DFT results

Compound; Space group; Case; Method; Remark; Result
Sr2AlNbO6; Fm-3m; Lu substituting for Sr, on 1 of 8 sublattice sites; r2SCAN; doubtful; "net spin magnetization integrated over the cell 0.329 μB; largest atomic spin magnetic moment 0.087 μB"
Co2Al3; R-3m; (10-11) surface, 9.4 Å film; MS-B86bl; -; WF 4.1 eV
TaRuNi4; F-43m; neutral Ru-on-Ta antisite defect, vs. pure elements, 24 atoms/cell; GAM; doubtful: it includes the strain energy of another functional's geometry; formation energy 1.4 eV
Cu2SnS3; Imm2; -; HSE06; doubtful; theoretical Eg 0.5 eV
PtCu3; Fmmm; -; r2SCAN; -; "near-Fermi-level density of states (DOS, window half-width ≈ 0.4 eV) 0.364 states/eV per atom; Hill shear modulus 56.73 GPa; E_VRH 154.7 GPa; polycrystalline Poisson's ratio ν (Hill average) 0.364; longitudinal sound speed in the polycrystalline material 4.551 km/s; transverse sound velocity vt of the polycrystalline aggregate 2.107 km/s"
Ge4P7N; R3; -; HSE06; -; theoretical Eg 0.0 eV
Hf2SnS5Se; -; In substituting for Hf (next to 6 S) in a sheet, on 1 of 6 sublattice sites; HSE06; doubtful; WF 7.0 eV
La3Y2; R-3m; (10-11) surface, 9.3 Å film; HSEsol; -; near-Fermi-level density of states (DOS, window half-width ≈ 0.2 eV) 1.297 states/eV per atom
MnAl3; P42/mnm; -; PBEsol; -; "near-Fermi-level density of states (DOS, window half-width ≈ 0.4 eV) 0.394 states/eV per atom; near-EF spin polarization 28.52 %; largest atomic spin magnetic moment 0.958 μB"
MgCd2Se3; Imm2; (010)-oriented surface, 19.2 Å thick; PBEsol+D3(BJ); doubtful: it includes the strain energy of another functional's geometry; surface energy σ 0.6 J/m²
ZrO2; Pca21; vanadium substituting for Zr, on 1 of 16 sublattice sites; PBEsol; -; "net spin magnetization integrated over the cell 1 μB; largest atomic spin magnetic moment 0.777 μB"
ScPt2In; P4/mmm; (110)-oriented surface, 7.3 Å thick; LDA; -; near-Fermi-level density of states (DOS, window half-width ≈ 0.2 eV) 0.355 states/eV per atom
Ba3HfSn2O9; P-3m1; Sr substituting for Ba (site 2 of 2), on 1 of 9 sublattice sites; HISS; -; "theoretical largest Eg near the Fermi energy 5.757 eV; theoretical E_LUMO − E_HOMO 5.757 eV"
Sc5Ge3; P63/mcm; -; HSE06; -; near-Fermi-level density of states (DOS, window half-width ≈ 0.4 eV) 0.416 states/eV per atom
Ir2Ga9; Pc; Ge substituting for Ga (site 4 of 9), 1 in 36; HSE06; doubtful: it includes the strain energy of another functional's geometry; substitutional energy 0.4 eV
Pt2GeSn; Pmmn; (100)-oriented surface, 7.9 Å thick; MS-B86bl; doubtful; near-Fermi-level density of states (DOS, window half-width ≈ 0.2 eV) 0.473 states/eV per atom
Cu6BiPS8; F-43m; -; PET-OMat-S (machine-learned potential); -; average volume per atom 19 Å3/atom
SnGe12Si3; P3m1; Sb substituting for Si (site 2 of 3), on 1 of 9 sublattice sites; HSE06; -; theoretical E_LUMO − E_HOMO 0.000 eV
Rh2CoAl; -; (11-20) slab, slab thickness of about 8 Å; WC; -; magnetic moment per atom 0.4 μ_B/atom
BaNiSb; P213; (001)-oriented surface, 3.4 Å thick; PBEsol; -; surface energy σ 0.7 J/m²
Rh5Pt3; P4/mmm; (110) surface, 3.8 Å film; HSE06; -; WF 5.6 eV
SrSnS2F; P4/nmm; neutral S-on-Sn antisite defect, vs. pure elements, 40 atoms/cell; r²SCAN+SOC; doubtful; formation energy 1.8 eV
BaSr4Ca8; C2/m; -; MACE-MPA-0 (machine-learned potential); -; "Hill shear modulus 5.95 GPa; E_VRH 15.68 GPa; polycrystalline Poisson's ratio ν (Hill average) 0.318; longitudinal sound speed in the polycrystalline material 3.205 km/s; transverse sound velocity vt of the polycrystalline aggregate 1.655 km/s; θD from elastic constants 152.2 K"
WPd8; I4/mmm; -; EAM (force field); -; B0 167 GPa
ZrCu3; P63/mmc; (0001)-oriented surface, 8.4 Å thick; WC; doubtful: it includes the strain energy of another functional's geometry; surface energy σ 2.1 J/m²
Ru3Ir; P63/mmc; (0001)-oriented surface, 8.6 Å thick; HISS; -; WF 5.1 eV
Ni5SiSeS; Cmcm; -; PBEsol+DMFT; -; "maximum PM-phase persistent d-shell moment 0.084 μB; instantaneous d-shell moment (maximum over sites) 1.025 μB; quasi-particle mass in units of the bare band mass 1.323"
CaNbB4; P6/mmm; -; HSE06; doubtful: it includes the strain energy of another functional's geometry; formation enthalpy -0.6 eV per atom
2H-TaSe2; -; Gd substituting for Ta, on 1 of 8 sublattice sites; r²SCAN+D3(BJ); -; substitutional energy -0.7 eV
Sn2Si9C; P3m1; neutral Si self-interstitial, vs. pure elements, 36 atoms/cell; WC; doubtful: it includes the strain energy of another functional's geometry; formation energy 2.1 eV
RuAsTe; P21/c; (001)-oriented surface, 8.8 Å thick; optB88-vdW; doubtful: it includes the strain energy of another functional's geometry; surface energy σ 1.2 J/m²
Pt2AuZn3; P4/mmm; -; PET-OMat-S (machine-learned potential); -; lowest ω_opt(Γ) (< 0 if imaginary) 41.91 1/cm